Simulation summary

[r2SCAN+rVV10] monoclinic TaON(100)/orthorhombic Ag₂O₃(010) stack: work of separation = 1.61 J/m², shortest distance across = 1.91 Å, interface dipole = 0.728 eV
[r2SCAN+rVV10] cubic AlSb(110)/monoclinic In₆S₇(100) stack: work of separation = 0.840 J/m², shortest distance across = 2.25 Å, interface dipole = -0.531 eV
[HSE06 with spin–orbit coupling] AlAs0.25Sb0.75/AlAs0.75Sb0.25 on AlAs0.5Sb0.5(001): electron barrier from the first layer into the second = -0.240 eV, hole barrier from the first layer into the second = 0.386 eV, calculated first layer's gap = 1.31 eV, calculated second layer's gap = 1.46 eV
[r2SCAN+rVV10] hexagonal Co(101̄0)/tetragonal ZrO₂(001) stack, lattice match 2: shortest distance across = 1.88 Å, interface dipole = 0.180 eV
[r2SCAN+rVV10 with HSE06 band edges] spinel Mg₂GeO₄(110) on a cubic InP(110) substrate: valence offset (film less substrate) = -2.65 eV, conduction offset (film less substrate) = 1.21 eV
[r2SCAN+rVV10] hcp Er(101̄0)/rhombohedral Bi₄Te₃(011̄5) stack: shortest distance across = 2.88 Å, interface dipole = -0.883 eV
[r2SCAN+rVV10 with HSE06 band edges] Rh(111)–1L ZrS₂ interface (remark: the sheet didn't stay whole; this method failed a lab check: a barrier's change between two contacts, against spectra): electron barrier = 0.864 eV, hole barrier = 1.12 eV
[r2SCAN+rVV10] B2 HoRh(110)/α-W(110) stack: work of separation = 3.70 J/m², shortest distance across = 2.51 Å, contact potential = -1.16 eV